Computed values

We ran transition-state theory on ωB97M-V//r²SCAN+rVV10 on the reaction O-H* + HfI4 → O-HfI3* + HI at a full inhibitor layer of acetic acid (bound by AcOH + OH* → C2H3O2* + H2O; 3.4 per nm²) on amorphous SiO2 film surface with an areal OH density of 4.1/nm² (1.45 nm² slab cell, gas phase at 10 Pa) (remark: not checked against measurements; a higher saddle may lie on the way; an unconfirmed saddle; one patch of a glass that a learned potential made; the slab has a lower form; with estimated vibrations) and found that its log10 of the net rate per site in s⁻¹, ignoring competing reactions (150 °C) is 3.8, its log10 of the net rate per site in s⁻¹, ignoring competing reactions (250 °C) is 3.9 and its log10 of the net rate per site in s⁻¹, ignoring competing reactions (350 °C) is 3.9.